{"compound": "amorphous InGaZnO4 (cooled at 3 K/ps)", "system": "Zn atom (neighbours O at 1.87, 1.92 and 2.01 Å; H at 1.65 Å; nearest metal Zn at 2.87 Å; 1.65 Å from the defect) at an O vacancy holding two H (charge 0; as two H on metals; the missing O was bonded to 2 In, 1 Ga and 1 Zn; nearest metals Ga at 1.7 Å, Zn at 2.0 Å, In at 2.2 Å, In at 2.6 Å and Zn at 3.3 Å)", "method": "LAK ΔSCF on r2SCAN geometries", "remark": "not checked against measurements; a learned potential made the glass", "core-electron binding energy shift ΔCEBE of Zn 2p from the Zn mean in the defect-free film [eV]": 0.13}